Computed values

At the AM05 level, Bi6O8S (R-3) (remark: doubtful) shows a hole effective mass (harmonic mean over directions) of 1.662 m0.
At the HISS level, Mg2Cd2Zn2SeS5 (P1) shows a theoretical bandgap of 3.50 eV.
At the r²SCAN level, MgCd2HgSSe3 (Pm) shows a volume per atom of 27.4 Å^3/atom.
At the GGA-PBEsol level, NbAu (Cmme) shows a unit-cell parameter a of 3.668 Å, a unit-cell parameter b of 4.232 Å, a lattice constant c of 8.819 Å, a mass density of 14.06 g/cm³ and an average nearest-neighbor distance of 2.800 Å.
According to LDA, BaTiF6 (Cmme) (remark: doubtful) has an electron effective mass of 4.49 m0.
At the r²SCAN level, Al5N2PAs2 (Cm) shows a hole effective mass (harmonic mean over directions) of 0.448 m0.
According to MACE-MPA-0 (machine-learned potential), MgAl4 (I4/m) has a VRH shear modulus G of 25.88 GPa, an E_VRH of 69.36 GPa, a C11 of 104.1 GPa, a C12 of 52.69 GPa, a C13 of 58.55 GPa and a C33 of 102.6 GPa.
At the evGW0@r2SCAN level, SrAg2PbCl6 (R-3) shows a theoretical direct band gap of 5.624 eV.
According to HSE, Ca2Mg2AsTe2Cl (Imm2) has a volume per atom of 27.3 Å^3/atom.
At the r²SCAN level, ZrMoNbN3 (P3m1) shows a mass density of 8.162 g/cm³, an average nearest-neighbor distance of 2.202 Å, a unit-cell parameter a of 3.142 Å, a lattice constant c of 7.665 Å and a mean Mo-site bond distance (CN = 6) of 2.200 Å.
At the HSE12 level, SnGe (C2/m) (at 2 GPa) (remark: doubtful) shows a theoretical bandgap of 0.44 eV.
According to GGA-PBEsol, Sr2Hf3O8 (C2/m) has an electron effective mass of 1.22 m0.